Computed values

Crystal	Space group	System	experiment	Functional	Remark	Result
Ni2P	Pnma	-	Ni2P (P-62m): formation enthalpy = -44.17 kcal/mol (298 K)	vdW-DF-C09	doubtful: it includes the strain energy of another functional's geometry	formation energy -0.5 eV per atom
MnFePtNi5	Immm	-1% [001] uniaxial strain	-	DFT (PBEsol)	-	lattice constant a 5.083 Å; lattice constant b 5.083 Å; lattice constant c 7.068 Å; density 10.90 g/cm³; mean distance to the nearest neighbour 2.520 Å; shortest distance from Ni to its first shell of neighbours 2.520 Å
antifluorite Mg2Ge	Fm-3m	-	-	DFT (PBEsol)	-	volume 21 Å³ per atom
CsLaNb2O7	P4/mmm	[001] axis strained by +2.25%, remaining dimensions unchanged	-	DFT (PBEsol)	-	calculated band gap 1.6 eV
HfSe2	Pca21	-	-	DFT-LDA	doubtful: it includes the strain energy of another functional's geometry	energy relative to the P21/c structure 39.56 meV/atom
Sn4GeSi7	Pm	biaxial ε∥ = -1%, (001) plane	-	GFN1-xTB (tight binding)	-	energy relative to the unstrained cell 2.293 meV/atom; mean in-plane stress, positive in tension -1.480 GPa
TiWO5	Pmc21	-	-	DFT (PBE)	doubtful	hole mass (harmonic mean over directions) 3.874 m_e
RuCo3PdSi10	Imm2	-	-	MACE-MPA-0 (machine-learned potential)	-	lowest optical phonon at the zone centre (negative if imaginary) 60.62 cm⁻¹
Co3Ni3GeSi2	Pm	-	-	DFT-LDA	doubtful: it includes the strain energy of another functional's geometry	formation energy -0.4 eV per atom
SnCdTe2	P-6m2	6 GPa	-	rev-vdW-DF2	-	lattice constant a 3.762 Å; lattice constant c 18.49 Å; density 7.129 g/cm³; mean distance to the nearest neighbour 2.828 Å; shortest distance from Sn to its first shell of neighbours 2.903 Å; longest distance from Sn to its first shell of neighbours 2.903 Å
CrHfC2	R-3m	-	-	DFT (PBE)	doubtful	formation energy -0.3 eV per atom
SiSn	P63/mmc	-	-	PET-OMAD-S (machine-learned potential)	-	bulk modulus 67 GPa
wurtzite CdSe	P63mc	-	band gap = 1.73 eV (wurtzite)	HSE06@PBE	-	calculated smallest direct gap 1.372 eV
In2Ga2S3Se	P3m1	-	-	PBE+D3(BJ)	-	mean electron effective mass 0.15 electron masses
SnSSe	C2/m	-	-	HSE06@PBE	-	calculated smallest direct gap 1.760 eV
LaYTi2O6	Pm	using the LaYSc2O6 cell parameters	-	SCAN	-	calculated band gap 0.0 eV
NiPb3P4	I-42m	+2% biaxial strain in the (100) plane	-	DFT (PBE)	-	lattice constant c 12.15 Å; density 6.291 g/cm³; mean distance to the nearest neighbour 2.398 Å; shortest distance from Pb to its first shell of neighbours 2.727 Å; longest distance from Pb to its first shell of neighbours 2.756 Å; strain normal to the (100) plane -2.423 %
ZrMoN2	P-6m2	-	-	DFT (PBE)	-	density of states within about 0.2 eV of the Fermi level 0.255 states/eV per atom; mean Fermi velocity 2.238 10⁵ m/s
InGaO3	I4/mcm	-	InGaO3 (β-Ga2O3 type, C2/m): band gap = 3.3 eV (approximate)	mBJ	-	calculated smallest direct gap 2.087 eV
L12 FeNi3	Pm-3m	-	-	PET-OMat-S (machine-learned potential)	-	lowest optical phonon at the zone centre (negative if imaginary) 202.1 cm⁻¹
Pb2SnS3	P-3m1	2 GPa	-	DFT (PBE)	-	volume 26 Å³ per atom
La4LuSc3O12	P-1	+1.5% shear strain between [010] and [100]	-	PET-MAD-S 1.6+D3(BJ) (machine-learned potential)	-	energy relative to the unstrained cell 0.783 meV/atom; shear stress 1.234 GPa
NbMo2CrN4	P-6m2	-	-	MACE-MPA-0 (machine-learned potential)	-	volume 10 Å³ per atom
Ga2ScBN4	P3m1	on the lattice of Ga2AlBN4	-	rev-vdW-DF2	-	hole mass (harmonic mean over directions) 0.644 m_e